1. ZnGa<sub>3</sub>AsTe<sub>4</sub> [P1, no. 1], constrained to the ZnIn<sub>3</sub>AsTe<sub>4</sub> lattice: r2SCAN electron effective mass m* 0.11 m_e
2. SrTl<sub>2</sub>Se<sub>2</sub>O<sub>8</sub> [R-3m, no. 166]: HSE06 calculated E<sub>g</sub> (direct) 5.678 eV, orientationally averaged effective hole mass (harmonic average) 2.090 m_e